Computed values

According to GGA-PBEsol, cubic GaAuLaSr (F-43m, #216) (on the lattice of CaLaAuGa) has a N(E) within ~0.2 eV of EF of 0.655 states/eV per atom and a ⟨vF⟩ of 4.911 10⁵ m/s. At the SevenNet-l3i5 (machine-learned potential) level, cubic AlPdSb (F-43m, #216) (remark: without LO-TO splitting) shows a highest optical phonon frequency at Γ of 179 cm^-1. At the GGA-PBEsol level, cubic SnSr6SiNF (F-43m, #216) shows a lowest q = 0 optical phonon frequency ν_opt (minus sign if imaginary) of -36.78 cm^-1. According to r²SCAN, KRb3Br2Cl2F4 (Amm2) has an E_f of -2.02 eV atom⁻¹. At the GLLB-SC level, monoclinic Pb2MgI6 (C2/m, #12) (+3% uniaxial strain along [010]) shows a theoretical band gap of 4.00 eV. According to LAK, tetragonal In3AsSb2 (I-4m2, #119) (remark: doubtful: it includes the strain energy of another functional's geometry) has an E_f of -0.34 eV atom⁻¹. At the PET-OMAD-S (machine-learned potential) level, orthorhombic Pb2Ge3 (Imma, #74) shows a Voigt–Reuss–Hill shear modulus of 15.35 GPa, a Hill-averaged Young's modulus of 41.21 GPa, a ν (Hill average) of 0.342, a polycrystalline longitudinal sound velocity of 3.011 km/s, a transverse acoustic velocity vT in polycrystalline form of 1.475 km/s and a Debye characteristic temperature from elastic data of 159.2 K. At the r²SCAN level, cubic PtMgTe (F-43m, #216) shows a N(E) within ~0.2 eV of EF of 0.147 states/eV per atom, a direction-averaged Drude plasma frequency of 2.501 eV and a (ρλ)_avg over directions of 48.63 10⁻¹⁶ Ω m². At the GFN1-xTB (tight binding) level, rhombohedral B2NP (R3m, #160) shows an elastic constant C13 of 93.99 GPa, an elastic constant C33 of 579.8 GPa, an elastic constant C44 of 161.2 GPa, a ν (Hill average) of 0.184, an empirical Vickers hardness estimate of 25.79 GPa and a polycrystalline longitudinal sound velocity of 11.97 km/s. According to optB86b-vdW, tetragonal GaAg2Ca3 (P4/mmm, #123) has a volume per atom of 24.3 Å³/atom. According to HSE, tetragonal InSc2YN (P4/mmm, #123) has a N(E) within ~0.2 eV of EF of 0.404 states/eV per atom. At the SevenNet-0 (machine-learned potential) level, monoclinic Cd2Pb4Se5S (C2/m, #12) shows a volume per atom of 27.4 Å³/atom.